{"formula": "amorphous In-Ga-Zn-O (In:Ga:Zn = 1:2:1)", "case": "O atom (bonded to 1 In, 2 Ga and 1 Zn; 3.19 Å from the defect) at an O vacancy with one H 3.9 Å away (charge -1; as H on metal; the missing O was bonded to 1 In, 2 Ga and 1 Zn; the metals nearest to the vacant site are Ga at 1.8 Å, In at 2.0 Å, In at 2.2 Å, Zn at 2.5 Å and In at 3.2 Å)", "xc": "HSE06 on r²SCAN geometries", "remark": "such values missed their lab check; a learned potential made the glass; the structure isn't a minimum in HSE06; metals trap two of the electrons, and in HSE06 such forms are almost never as stable as charge +1", "¹⁷O NMR quadrupolar coupling parameter C_Q [MHz]": 2.20}
{"formula": "amorphous In-Ga-Zn-O (In:Ga:Zn = 1:3:2)", "case": "O atom (bonded to 2 Ga and 2 Zn; 3.51 Å from the defect) at interstitial H (charge -1; as H on metal; nearest metals Ga at 1.6 Å, Zn at 2.3 Å, Zn at 2.4 Å, Ga at 2.7 Å and Zn at 3.1 Å)", "xc": "DFT-r2SCAN", "remark": "such values missed their lab check; a learned potential made the glass; usually not the lowest form at this charge", "¹⁷O NMR quadrupolar coupling parameter C_Q [MHz]": 3.45, "quadrupolar asymmetry parameter η_Q": 0.29}
{"formula": "amorphous In-Ga-Zn-O (In:Ga:Zn = 2:1:3)", "case": "O atom (bonded to 3 In and 1 Zn; 3.64 Å from the defect) at an O vacancy (charge +2; the missing O was bonded to 3 In and 1 Zn; nearest metals In at 2.2 Å, Zn at 2.4 Å, In at 2.4 Å, In at 2.5 Å and Zn at 2.8 Å)", "xc": "DFT-r2SCAN", "remark": "such values missed their lab check; a learned potential made the glass", "¹⁷O NMR quadrupolar coupling parameter C_Q [MHz]": 2.90, "quadrupolar asymmetry parameter η_Q": 0.36}
{"formula": "amorphous In-Ga-Zn oxide (In:Ga:Zn = 5:1:6)", "case": "O atom (bonded to 3 In and 1 Zn; 3.00 Å from the defect) at an O vacancy with one H 2.5 Å away (charge -1; as H on metal; the missing O was bonded to 2 In and 2 Zn; the metals nearest to the vacant site are In at 1.6 Å, In at 1.9 Å, In at 2.5 Å, Zn at 2.5 Å and Zn at 2.8 Å)", "xc": "HSE06 on r²SCAN geometries", "remark": "such values missed their lab check; a learned potential made the glass; it may ionize in a larger cell; metals trap two of the electrons, and in HSE06 such forms are almost never as stable as charge +1; includes a lasting rearrangement of the glass; the sign means little, as η is near 1", "¹⁷O NMR quadrupolar coupling parameter C_Q [MHz]": 2.60}
{"formula": "amorphous In-Ga-Zn oxide (In:Ga:Zn = 1:4:1)", "case": "O atom (bonded to 2 In and 2 Zn at 2.01 to 2.20 Å), defect-free, quenched sample 8", "xc": "HSE06 on r²SCAN geometries", "remark": "such values missed their lab check; a learned potential made the glass", "¹⁷O NMR quadrupolar coupling parameter C_Q [MHz]": 2.21}
{"formula": "amorphous In-Ga-Zn-O (In:Ga:Zn = 2:1:1)", "case": "O atom (bonded to 3 In and 1 Ga; 2.93 Å from the defect) at interstitial H (charge -1; as H on metal; nearest metals In at 1.8 Å, In at 2.1 Å, In at 2.8 Å, Ga at 3.1 Å and In at 3.2 Å)", "xc": "HSE06 on r²SCAN geometries", "remark": "such values missed their lab check; a learned potential made the glass; usually not the lowest form at this charge", "¹⁷O NMR quadrupolar coupling parameter C_Q [MHz]": -2.01}
{"formula": "amorphous Ga-Zn oxide (Ga:Zn = 2:1)", "case": "O atom (bonded to 1 Ga and 2 Zn; 3.21 Å from the defect) at interstitial H (charge -1; as a hydroxyl; nearest metals Zn at 2.3 Å, Ga at 2.4 Å, Ga at 2.5 Å, Ga at 2.7 Å and Ga at 2.8 Å)", "xc": "LAK on r²SCAN geometries", "remark": "such values missed their lab check; a learned potential made the glass; metals trap two of the electrons; includes a lasting rearrangement of the glass", "¹⁷O NMR quadrupolar coupling parameter C_Q [MHz]": 4.26}
{"formula": "amorphous In-Ga oxide (In:Ga = 1:1)", "case": "O atom (bonded to 3 In; 2.97 Å from the defect) at an O vacancy holding one H (charge +1; as H on metal; the missing O was bonded to 2 In and 2 Ga; nearest metals Ga at 2.1 Å, In at 2.2 Å, Ga at 2.4 Å, In at 2.9 Å and In at 3.4 Å)", "xc": "DFT-r2SCAN", "remark": "such values missed their lab check; a learned potential made the glass; the structure isn't a minimum in HSE06", "¹⁷O NMR quadrupolar coupling parameter C_Q [MHz]": 4.10, "quadrupolar asymmetry parameter η_Q": 0.57}
{"formula": "amorphous gallium zinc oxide with an atomic Ga:Zn ratio of 1:1", "case": "O atom (bonded to 2 Ga and 1 Zn; 1.93 Å from the defect) at an O vacancy (charge +2; the missing O was bonded to 1 Ga and 3 Zn; nearest metals Ga at 2.2 Å, Zn at 2.7 Å, Zn at 2.8 Å, Zn at 2.8 Å and Zn at 3.1 Å)", "xc": "LAK on r²SCAN geometries", "remark": "such values missed their lab check; a learned potential made the glass; includes a lasting rearrangement of the glass; the sign means little, as η is near 1", "¹⁷O NMR quadrupolar coupling parameter C_Q [MHz]": -4.31}
{"formula": "amorphous indium gallium oxide with an atomic In:Ga ratio of 1:2", "case": "O atom (bonded to 1 In and 2 Ga; 3.14 Å from the defect) at interstitial H (charge +1; as a hydroxyl; nearest metals Ga at 2.6 Å, Ga at 2.6 Å, Ga at 2.7 Å, Ga at 3.1 Å and In at 3.3 Å)", "xc": "DFT-r2SCAN", "remark": "such values missed their lab check; a learned potential made the glass; includes a lasting rearrangement of the glass", "¹⁷O NMR quadrupolar coupling parameter C_Q [MHz]": 4.67, "quadrupolar asymmetry parameter η_Q": 0.28}
{"formula": "amorphous In-Ga oxide (In:Ga = 1:5)", "case": "O atom (bonded to 2 In and 1 Ga; 2.74 Å from the defect) at interstitial H (charge -1; as a hydroxyl; nearest metals Ga at 2.4 Å, Ga at 2.5 Å, In at 2.6 Å, Ga at 3.0 Å and Ga at 3.1 Å)", "xc": "LAK on r²SCAN geometries", "remark": "such values missed their lab check; a learned potential made the glass; metals trap two of the electrons, and in HSE06 such forms are almost never as stable as charge +1", "¹⁷O NMR quadrupolar coupling parameter C_Q [MHz]": 3.14}
{"formula": "amorphous gallium zinc oxide with an atomic Ga:Zn ratio of 5:1", "case": "O atom (bonded to 3 Ga and 1 Zn; 2.26 Å from the defect) at an O vacancy holding one H (charge -1; as H on metal; the missing O was bonded to 3 Ga; nearest metals Ga at 1.6 Å, Ga at 1.7 Å, Ga at 2.1 Å, Ga at 3.2 Å and Ga at 3.6 Å)", "xc": "LAK on r²SCAN geometries", "remark": "such values missed their lab check; a learned potential made the glass; metals trap two of the electrons", "¹⁷O NMR quadrupolar coupling parameter C_Q [MHz]": 4.28}